AgAuSr (P-6m2) by LDA → ΔEf -0.50 eV/atom
AgNaAsCl₆ (C2) by r²SCAN → ΔEf -0.94 eV/atom
GaNi₄Fe₃ (P4/mmm) by optB88-vdW (remark: doubtful: it includes the strain energy of another functional's geometry) → ΔEf -0.10 eV/atom
PtZr₂Ti (Ama2) by r²SCAN+SOC → ΔEf -0.61 eV/atom
ZnCuNiY (R3m) by LDA (remark: doubtful: it includes the strain energy of another functional's geometry) → ΔEf -0.32 eV/atom
Ga₂PdLaSi (I4mm) by GGA-PBEsol → ΔEf -0.80 eV/atom
Sc₂Zn₂MgO₆ (R3m) by GGA-PBEsol → ΔEf -2.59 eV/atom
Mn₂DySi₂ (I4/mmm) by GGA-PBEsol → ΔEf -0.65 eV/atom
BeMgSe₂ (I-42d) by GGA-PBEsol → ΔEf -0.97 eV/atom
Zn₃Cd₃S₅Se (P3m1) by PET-OMAD-S (machine-learned potential) → ΔEf -0.68 eV/atom
K3LuNb2O8 (P-3m1) by GGA-PBEsol → ΔEf -2.64 eV/atom
Pt₂Hf (I4/mmm) by HSE (remark: doubtful: it includes the strain energy of another functional's geometry) → ΔEf -1.20 eV/atom